{"formula": "clean TiN(100)", "case": "surface Ti atom (bonded to 5 N, and to Cl of the adsorbate; 0.1 Å below the adsorbate-free surface's top heavy atom; one of 3 alike) beside intact adsorbed BCl3, areal coverage of 0.86 per square nanometer", "xc": "RPBE ΔSCF on r2SCAN+rVV10 geometries", "remark": "its lab check passed, but had no case like this; its calibration, in a metal, may not carry over", "Ti 2p3/2 XPS peak position on a Fermi-referenced binding-energy scale calibrated with one measured line [eV]": 454.79}